Compound; Space group; Functional; G [GPa]; Elastic modulus (E) [GPa]; Poisson ratio; Crystallographic density D_x [g/cc]; Bulk modulus [GPa]; Universal elastic anisotropy (A_U)
IrRuCoW; Pmmm; r2SCAN; 185; 462; 0.25; 16.6; 301; 0.43
Zr4ON3; Cmmm; r2SCAN; 129; 328; 0.27; 7.25; 240; 0.57
LiAsF6·H2O; Imma; r2SCAN; 17.3; 42.2; 0.22; 2.98; 23.9; 0.27
GaRhMg3; Cmcm; r2SCAN; 38.8; 99.8; 0.29; 4.55; 77.6; 0.29
Y4RhGa; C2/c; r2SCAN; 21.5; 56.8; 0.32; 5.54; 52.4; 2.4
NiSn(SO4)2; C2/m; r²SCAN+U; 33.8; 86.3; 0.28; 4.00; 56.2; 0.85
C8H6FNO; P21; r²SCAN+rVV10; 4.8; 13.0; 0.34; 1.54; 12.6; 0.86
Ga5Co2Hf; I4/mmm; r2SCAN; 77.6; 195; 0.25; 9.42; 132; 0.11
BiInCa2Sb; P21/m; r²SCAN+rVV10; 23.1; 58.8; 0.27; 5.70; 42.9; 0.41
MnMg3S4; P2/c; r2SCAN; 54.3; 133; 0.23; 3.02; 80.8; 0.01
C3H5ClCu2N4S; C2/c; r²SCAN+rVV10; 13.0; 34.2; 0.31; 2.56; 27.8; 1.9
Al4Ag8Y; I4/mmm; r2SCAN; 37.0; 98.9; 0.34; 7.71; 101; 0.92